Q: What does r2SCAN give for cubic Sc2CoGa [No. 225] (species: CH4 H2)?
A: The energy given off on taking up CH4 is 3.61 eV per molecule, the mass that the first step takes up as CH4 is 1.5 %, the energy given off on taking up H2 is 1.77 eV per molecule and the mass that the first step takes up as H2 is 0.61 %.